DFT results

Mn diffusion along the coincidence interface of Cu(111) with C-terminated 3C-SiC(-1-1-1), 13:9 lattice match, 13.9° rotation, strains of -1.4% and -1.4% in SiC | RPBE (remark: the same calculation in r2SCAN missed its lab check; an idealized interface) | migration energy of the Mn–vacancy pair on Cu sites along [-101]: 0.66 eV | migration energy of the Mn–vacancy pair on Cu sites along [1-21]: 0.66 eV